Computed values

When a neutral vacant oxygen site (1-fold site) in alpha-O₅SV (supercell size: 28 atoms) is calculated with hybrid DFT (HSE06), the theoretical gap between filled and empty levels is 2.117 eV, the net spin moment of the cell is 6 μB and the largest spin moment on one atom is 2.106 μB.
When mercury substituting for gallium (next to 1 As and 3 P) in trigonal ordered GaP₀.₅As₀.₂₅Sb₀.₂₅ (P3m1) (Hg doping level: 25%) is calculated with DFT (LDA), the theoretical gap between filled and empty levels is 0.000 eV.
When a neutral vacant arsenic site (next to 1 Al and 3 Ga) in trigonal ordered In₀.₂₅Ga₀.₅Al₀.₂₅As (P3m1) (supercell size: 32 atoms) is calculated with DFT-PBE, the theoretical gap between filled and empty levels is 0.000 eV.
When a neutral vacant germanium site in B20 CoGe (P2₁3) (supercell size: 32 atoms) is calculated with DFT-PBE, the theoretical gap between filled and empty levels is 0.000 eV.
When triclinic Al₈As₂N₅P (P1) (two solute atoms near each other) is calculated with HSEsol, the theoretical gap between filled and empty levels is 0.000 eV.
We ran DFT (LDA) on cadmium substituting for indium in tetragonal ordered InP₀.₅As₀.₅ (P4̄m2) (Cd doping level: 25%) and found that its theoretical gap between filled and empty levels is 0.000 eV.
We ran HSEsol on bismuth substituting for tellurium (next to 3 Cd and 1 Mg) in trigonal ordered Mg₀.₅Cd₀.₅Te (P3m1) (1 out of 18) (remark: doubtful: the step to a band edge, which was taken from another method's bands, may not hold here) and found that its theoretical gap between filled and empty levels is 0.292 eV.
We ran DFT (r2SCAN) on indium substituting for cadmium in rhombohedral CdPbTe₂ (R3m) (1 out of 7) and found that its theoretical gap between filled and empty levels is 0.000 eV.
We ran r2SCAN+rVV10 on antimony substituting for sulfur (site 1 of 2) in trigonal ordered HgS₀.₅Se₀.₅ (P3m1) (1 out of 8) and found that its theoretical gap between filled and empty levels is 0.000 eV.
When GeSi5C5Sn (Cm) is calculated with DFT-PBEsol, the theoretical gap between filled and empty levels is 0.048 eV.
When neutral gallium on the arsenic site (site 2 of 3) in orthorhombic ordered GaAs₀.₅Sb₀.₅ (Pmm2) (supercell size: 24 atoms) is calculated with DFT-PBE, the theoretical gap between filled and empty levels is 0.000 eV.
When arsenic substituting for phosphorus in orthorhombic PPbS₄Tl (Pnma) (1 out of 4) is calculated with DFT-PBEsol, the theoretical gap between filled and empty levels is 1.516 eV.
We ran hybrid DFT (HSE06) on a neutral Ni vacancy in a sheet of NiO2 (under -1.5% of biaxial strain in its plane, 36-atom cell) and found that its theoretical gap between filled and empty levels is 0.382 eV, its net spin moment of the cell is 4 μB and its largest spin moment on one atom is 0.613 μB.
When Ti substituting for Ta in TaNbP2 (Imm2) (20% Ti) is calculated with DFT-PBEsol, the theoretical gap between filled and empty levels is 0.000 eV.
When a neutral vacant scandium site (site 1 of 2) in trigonal GeSc₄Te₇ (P3̄m1) (supercell size: 36 atoms) is calculated with DFT-PBE, the theoretical gap between filled and empty levels is 0.000 eV.
When titanium substituting for zirconium in orthorhombic PtSiZr (Pnma) (Ti doping level: 25%) is calculated with DFT (r2SCAN), the theoretical gap between filled and empty levels is 0.000 eV.
When Si substituting for As (site 3 of 5) in In4AlAs5 (R3m) (6.67% Si) is calculated with revPBE+D3(BJ), the theoretical gap between filled and empty levels is 0.000 eV.
We ran PBEsol+D3 on neutral arsenic on the gallium site in rhombohedral AsGaPTl (R3m) (supercell size: 28 atoms) and found that its theoretical gap between filled and empty levels is 0.000 eV.
We ran DFT-PBE on the neutral fluorine interstitial in orthorhombic ordered W₀.₂₅Mo₀.₇₅SeTe (Imm2) (supercell size: 24 atoms) and found that its theoretical gap between filled and empty levels is 0.000 eV.
We ran DFT-PBEsol on a neutral B interstitial in CsRbB2C14 (Cm) (36-atom cell) and found that its theoretical gap between filled and empty levels is 0.000 eV.
We ran r2SCAN0 on a neutral vacant sodium site in hexagonal BiNa₃ (P6₃/mmc) (supercell size: 24 atoms) and found that its theoretical gap between filled and empty levels is 0.000 eV.
We ran hybrid DFT (HSE06) on a neutral silicon self-interstitial in trigonal ordered Ge₀.₀₆₂₅Si₀.₉₃₇₅ (P3m1) (supercell size: 48 atoms) and found that its theoretical gap between filled and empty levels is 0.000 eV.
We ran RPBE on a neutral C vacancy (site 4 of 4) in Si8C5Ge3 (P-4) (32-atom cell) and found that its theoretical gap between filled and empty levels is 0.000 eV.
We ran PBE+D3(BJ) on silicon substituting for aluminum in hexagonal AlBNP (P6̄m2) (Si doping level: 25%) and found that its theoretical gap between filled and empty levels is 0.000 eV.